Computed values

Li2AlIrO4 (P2/m) | PET-OMat-S (machine-learned potential) | compression modulus 124 GPa
Zn4S3Se (P-4m2) | r2SCAN | unit-cell edge length a 3.861 Å | c lattice constant 10.91 Å | density ρ 4.460 g cm⁻³ | nearest-neighbor distance averaged over all atoms 2.353 Å | d_min(S–first shell) 2.342 Å | first-shell S bond distance (max.) 2.343 Å
Cd5Ag (P-6m2) | HSE06 | ΔH_f 0.0 eV per atom
InScO3 (Imma) | mBJ | hole effective mass (harmonic mean over directions) 1.545 m_0
CoNiFe (Imm2) | PBEsol | atomic volume 11 Å^3/atom
CdZn3Se3Te (P3m1) | HSE06 | calculated E_gap 0.7 eV
CuZn2GaTe4 (I-42m) | HSE06 | calculated E_gap 1.7 eV
MgZnO2 (P-4m2), biaxially strained by -1% in the (001) plane | PET-OMat-S (machine-learned potential) | direction-averaged lattice contribution to the thermal conductivity at 300 K 30.51 W m-1 K-1 | κ_L perpendicular to c at 300 K 35.00 W m-1 K-1 | lattice thermal conductivity parallel to c (300 K) 21.52 W m-1 K-1 | average κ_L at 300 K (isotopically pure) 32.63 W m-1 K-1
HfZrB4 (Pmmm), superlattice period 1 + 1 | PET-MAD-S 1.6 (machine-learned potential) | ΔH_f -1.1 eV per atom
In2Al2N3As (Pm) | PBEsol | atomic volume 15 Å^3/atom
BaZnTe2O7 (Ama2) | r2SCAN | lowest zone-center optical phonon frequency (negative if imaginary) 60.20 1/cm | average high-frequency dielectric constant 3.976 | n_avg (long-wavelength limit, mean over directions) 1.994
LaNaS2 (R3m) | PBEsol | lowest zone-center optical phonon frequency (negative if imaginary) 85.21 1/cm | average high-frequency dielectric constant 5.239 | n_avg (long-wavelength limit, mean over directions) 2.289 | birefringence (n_e − n_o) -0.291